Task: estimate the MACE-MPA-0 (machine-learned potential) result for orthorhombic Ba$_2$BeO$_3$ in Cmce.
Answer: shear modulus (Hill average) 36.11 GPa, Young's modulus (Hill average) 94.20 GPa, Poisson's ratio (Hill average) 0.304, longitudinal speed of sound in a polycrystal 4.758 km/s, transverse speed of sound in a polycrystal 2.523 km/s and elastic Debye temperature 331.9 K